glassy GeSe, reaction Ge-Ge + HCl → Ge-Cl + H-Ge of one molecule with one Ge-Ge bond, at one 2.6 Å bond picked for a low transition state, with the attacked Ge bonded to 3 Se and 1 Ge, and the leaving Ge to 2 Se and 1 Ge at angles of 92° and 93° to the bond, in the product
functional: r²SCAN+rVV10
remark: a learned potential made the glass; the attacked bond doesn't fully break
Ge···Ge separation between the attacked centre and the departing atom: 2.50 Å
distance between the attacked Ge and the Cl of the molecule: 2.39 Å
distance of the transferred hydrogen atom from the molecule's chlorine atom: 3.11 Å
Ge···H distance (leaving atom to transferred atom): 1.54 Å